Computed values

| compound | method | remark | length of the breaking Mo-N bond in the transition state [Å] | modulus of the imaginary harmonic frequency of the transition structure on a rigid slab [cm⁻¹] | Q_ads^TS (Bader, net) [e] | ZPE correction to E_a,fwd [eV] |
|---|---|---|---|---|---|---|
| reaction MoH2(NH3)Cp2* → MoH2Cp2* + NH3* on Mo/N-terminated β-Mo2N(001) | rev-vdW-DF2 | the barrier may be far too high, as the path may not begin at the reactant's lowest pose | 3.01 | 154 | -1.25 | 0.01 |